compound; case; method; remark; result
Li+In co-substituted ZnO in the zinc blende structure (cation site fractions: Li 8.33%, In 8.33%); zero external stress, random alloy modelled by one Zn40Li4In4O48 SQS; HSE06 on r²SCAN+rVV10 geometries; not checked against measurements; "highest filled level relative to the wurtzite phase's (aligned at the anions) -0.05 eV; lowest empty level relative to the wurtzite phase's (aligned at the anions) -0.06 eV"
reaction Mo(C6H6)2* → Mo(cyclo[CCHCHCHCHCH])(C6H6)* + H* on Mo(110) precovered with 9.1 NH per nm²; lateral cell area: 1.75 nm²; optB88-vdW//rev-vdW-DF2; "the same calculation in rev-vdW-DF2 missed its lab check on clean surfaces' barriers; the barrier may be too high, as the path starts above the reactants' lowest state; the layer rearranges into a higher form than its reference, and a lower one may exist; any barrier to entering the layer is left out"; energy of the transition state relative to the gas-phase reactant -0.35 eV
substitutional Al on the Zr site in amorphous Ni50Zr50; mean value over the sites sampled; RPBE on r²SCAN geometries; "not checked against measurements; a learned potential made the glass; only 2 sites gave a value; sites were chosen for an easy hop of the host's atom"; barrier to hop into a neighbouring Zr vacancy 0.32 eV
gas-phase ion-pair formation e⁻ + NMe2 → NMe⁺ (rearranged) + CH3⁻ + e⁻; parent molecule: dimethylaminyl radical; B2GP-PLYP-D3(BJ)//ωB97X-D3(BJ); not checked against measurements; thermochemical threshold energy at 0 K 10.63 eV